## the Σ5 (310)[001] symmetric tilt grain boundary in fcc Ag, pulled along its normal at 0 K with the lateral lattice held, 40-site bicrystal 4.1 Å across at its narrowest with boundaries 13 Å apart, 450 eV cutoff, strain counted from the clean bicrystal's length
r2SCAN results
distance between the Ag-Ag neighbours that the load stretches most (at the highest stress): 4.70 Å
radius of the largest void, to the nearest nucleus (at the highest stress): 2.5 Å
largest lateral slip between neighbouring atoms (at the highest stress): 0.2 Å